{"formula": "Li3Mn3Ti2O10", "sg": "P-1", "xc": "r2SCAN+U", "mass that the first step gives off as O2 [%]": 1.2}
{"formula": "SnScO2", "sg": "R-3m", "xc": "DFT (r2SCAN)", "mass that the first step gives off as O2 [%]": 4.1}
{"formula": "RuCuO4", "sg": "Pnc2", "xc": "DFT (r2SCAN)", "mass that the first step gives off as O2 [%]": 2.3}
{"formula": "IrRhCa2O6", "sg": "C2/m", "xc": "DFT (r2SCAN)", "mass that the first step gives off as O2 [%]": 1.1}
{"formula": "Sn2Ni3Li5O10", "sg": "P1", "xc": "r2SCAN+U", "mass that the first step gives off as O2 [%]": 1.3}
{"formula": "ordered Mg0.75Hg0.25O", "sg": "Pmn21", "xc": "DFT (r2SCAN)", "mass that the first step gives off as O2 [%]": 4.7}
{"formula": "NiZrB2O6", "sg": "R-3", "xc": "r2SCAN+U", "mass that the first step gives off as O2 [%]": 6.0}
{"formula": "TiGa2Ni3O8", "sg": "R-3m", "xc": "DFT (r2SCAN)", "mass that the first step gives off as O2 [%]": 3.3}
{"formula": "NbTiBiO6", "sg": "Pna21", "xc": "r2SCAN+U", "mass that the first step gives off as O2 [%]": 5.4}
{"formula": "Sn3Ni3Li4Sb2O16", "sg": "Cm", "xc": "r2SCAN+U", "mass that the first step gives off as O2 [%]": 1.0}
{"formula": "Ti2PbO5", "sg": "Pmmn", "xc": "r2SCAN+U", "mass that the first step gives off as O2 [%]": 1.7}